Computed values

| compound | symmetry | method | result |
|---|---|---|---|
| KSrMn2Br8 | No. 147 | r2SCAN+U+rVV10 | shortest Mn–Br distance 2.44 Å; shortest Sr–Br distance 3.02 Å; shortest K–Br distance 3.89 Å |
| Ni4IrCu | No. 12 | DFT (r2SCAN) | shortest Ni–Cu distance 2.51 Å; Ni–Ni nearest-neighbor distance 2.51 Å; shortest Ni–Ir distance 2.52 Å |
| Y2AgAl3 | No. 8 | DFT (r2SCAN) | shortest Ag–Al distance 2.62 Å; Al–Al nearest-neighbor distance 2.64 Å; shortest Y–Ag distance 3.11 Å; shortest Y–Al distance 3.11 Å |
| La3Te2S | P-3m1 | r2SCAN+rVV10 | shortest La–S distance 2.96 Å; shortest La–Te distance 3.21 Å |
| Cu2TeI4 | No. 87 | r2SCAN+rVV10 | shortest Cu–I distance 2.60 Å; shortest Te–I distance 3.01 Å |
| C9H12N4O3 | P-1 | r2SCAN+rVV10 | shortest H–O distance 0.99 Å; shortest H–N distance 1.04 Å; shortest C–H distance 1.07 Å; shortest C–O distance 1.25 Å; shortest C–N distance 1.33 Å |
| PaPdP2 | No. 139 | DFT (r2SCAN) | shortest Pd–P distance 2.57 Å; P–P nearest-neighbor distance 2.76 Å; shortest Pa–P distance 2.84 Å |
| Sr4Mg3 | P6/mmm | DFT (r2SCAN) | Mg–Mg nearest-neighbor distance 3.36 Å; Sr–Sr nearest-neighbor distance 3.46 Å |